DFT results

Na2SrNpF8 in I-4m2 by r²SCAN shifted to the HSE06 gap => refractive index in the long-wavelength limit 1.48, electronic part of the relative permittivity (ε_el) 2.18, refractive index at 589 nm 1.48, long-wavelength birefringence 0.005, Δn at 589 nm 0.006, Abbe number V_d 82
Ta2Co3Ru3 in Pmmm by r2SCAN => d_NN(Co–Ru) 2.62 Å, d_NN(Ta–Co) 2.65 Å, d_NN(Ta–Ru) 2.65 Å
Mn2RuIr in P4/mmm by r2SCAN => unscreened Drude plasma energy 5.61 eV, unscreened plasma energy (minimum over polarisation directions) 4.50 eV, opaque-surface solar absorptance α_sol 35 %, T_lum (film thickness 10 nm) 8 %, width of the hyperbolic region 0.00 eV, mean interband ε″ (800–2500 nm) 33
Ba4Bi2O in P21/m by r²SCAN+rVV10 => m_e* along b 0.20 m₀, conduction-band effective mass 6° off the bc-plane normal 0.25 m₀, conduction-band effective mass at 6° from the c axis 0.58 m₀
MgMnAs in P4/nmm by HSE06 => theoretical bandgap energy 0.0 eV
manganese hexafluorozirconate (MnZrF6) in R-3 by r²SCAN+U shifted to the HSE06 gap => refractive index in the long-wavelength limit 1.45, electronic part of the relative permittivity (ε_el) 2.11, refractive index at 589 nm 1.46, long-wavelength birefringence 0.002, Δn at 589 nm 0.002, Abbe number V_d 63
C14H34N12O12S4 in P-1 by r²SCAN+rVV10 => mean Bader charge on carbon atoms 0.48 e, mean Bader charge on hydrogen atoms 0.37 e, mean Bader charge on oxygen atoms -1.41 e, mean Bader charge on nitrogen atoms -1.32 e, mean Bader charge on sulfur atoms 3.36 e
AgFeCr2O8 in P-3m1 by r²SCAN+U => T_CW 5.6 K
Mg4PtAg in C2/m by r2SCAN => interband ε_2 at 0.5 eV 46, interband ε_2 at 0.75 eV 39, interband ε_2 at 1 eV 41, interband ε_2 at 1.25 eV 25, interband ε_2 at 1.5 eV 18, interband ε_2 at 2 eV 17
TiRhIrZn in F-43m by r2SCAN (remark: metallic, and in good metals electrons carry most of the heat) => K/G 2.16, v_l 5.55 km s⁻¹, S-wave velocity V_S 2.97 km s⁻¹, v_m 3.31 km s⁻¹, Debye temperature 410 K, minimum lattice thermal conductivity 1.1 W/(m K)
Rb3PuBr6 in P21/c by r²SCAN+U => Pu magnetic moment 4.81 Bohr magnetons
LiAg2PdCl6 in P1 by r2SCAN => spacing between the uppermost valence band and the next one of like spin 0.01 eV
Hf4AuGeN2 in P-6m2 by r2SCAN => width of the hyperbolic region 0.00 eV, mean interband ε″ (800–2500 nm) 46
CsK5Ru2O9 in Pnma by r2SCAN => energy above the hull (EAH) 0.0 meV/atom, atomisation energy per atom 4.05 eV atom⁻¹, theoretical density 3.53 g/cm³
ZrSe2S in P21/m by r²SCAN+rVV10 => hole effective mass along [010] 0.53 m₀, hole mass 5° off the bc-plane normal 5.1 m₀, m* of holes at 5° from the c-axis 10 m₀
Ti5MnFe4 in P4/mmm by r2SCAN => mean interband ε″ (800–2500 nm) 20
Ag3Br4 in I41/amd by r²SCAN+rVV10 => theoretical bandgap energy 0.0 eV
C20H12ClNO4S in P-1 by r²SCAN+rVV10 => mean Bader charge on carbon atoms 0.25 e, mean Bader charge on hydrogen atoms 0.09 e, mean Bader charge on oxygen atoms -1.20 e, mean Bader charge on nitrogen atoms -1.30 e, mean Bader charge on sulfur atoms 0.29 e, mean Bader charge on chlorine atoms -0.27 e
ordered Cs0.5Rb2.5Bi in P3m1 by r²SCAN+rVV10 => energy separation between the two highest valence bands 0.05 eV
LaScIr in Pnma by r2SCAN => unscreened Drude plasma energy 2.82 eV, unscreened plasma energy (minimum over polarisation directions) 2.56 eV, energy of the lowest plasmon mode 11.49 eV, opaque-surface solar absorptance α_sol 46 %, T_lum (film thickness 10 nm) 31 %, width of the hyperbolic region 0.00 eV
SrAl2Te4 in I4/m by r²SCAN+rVV10 shifted to the HSE06 gap => theoretical excess of the optical onset over the energy gap 0.90 eV, direct optical absorption onset E_onset at 10 μm⁻¹ 3.29 eV, α_direct at λ = 589 nm 0.00 per μm, photovoltaic efficiency limit of a 0.5 μm film from direct optical transitions 2.3 %
KNaZnCl4 in P21/m by r²SCAN+rVV10 shifted to the HSE06 gap => refractive index in the long-wavelength limit 1.64, electronic part of the relative permittivity (ε_el) 2.68, refractive index at 589 nm 1.66, long-wavelength birefringence 0.015, Δn at 589 nm 0.015, Abbe number V_d 47
Mg2PtIn in P4/mmm by r2SCAN => interband ε_2 at 0.5 eV 43, interband ε_2 at 0.75 eV 73, interband ε_2 at 1 eV 60, interband ε_2 at 1.25 eV 37, interband ε_2 at 1.5 eV 23, interband ε_2 at 2 eV 13
HfNi4Ga in F-43m by r2SCAN => zz component of the Hf electric-field-gradient tensor in its principal axis system 0.00 ×10²¹ V/m², zz component of the Ni electric-field-gradient tensor in its principal axis system -5.33 ×10²¹ V/m², EFG asymmetry (Ni) 0.00, Ni quadrupolar coupling constant C_Q (absolute value) 20.9 MHz, Ni NQR frequency ν_NQR (highest line) 10.4 MHz, zz component of the Ga electric-field-gradient tensor in its principal axis system 0.00 ×10²¹ V/m²